Computed values

formula & case & method & total spin magnetic moment of the cell [μ_B] & maximum site-projected spin moment [μ_B] \\
\hline
monoclinic wolframite NbScO$_4$ & Re$_\text{Nb}$ defect, substituted fraction x = 1/4 & r2SCAN & 2 & 1.023 \\